When Mn2FePd9 (P-3m1) is calculated with DFT-PBEsol, the density of states N(E) averaged over approximately EF ± 0.4 eV is 0.891 states/eV per atom, the DOS spin polarization near EF is 2.24 % and the highest spin magnetic moment among all atomic sites is 3.909 μ_B. We ran DFT-r2SCAN on Ta2Ni5Pd5 (Pmmm) (uniaxial [010] strain of -1%) and found that its volume per atom is 13.4 Å³/atom. When Pb4GeS2Se3 (R-3m) is calculated with DFT-HSE06, the formation enthalpy is -0.49 eV/atom. When Sc6ZrTi (Pmm2) is calculated with MACE-MPA-0 (machine-learned potential), the formation enthalpy is 0.03 eV/atom.